DFT results

Compound & Space group & Method & Result \\
\hline
LaSc5N6 & P-3m1 & r2SCAN+SOC & volume 12 Å³ per atom \\
Li2CdGeS3Se & Cm & HSE06 & ⟨d⟩ from the Li site to its 4 NNs 2.443 Å \\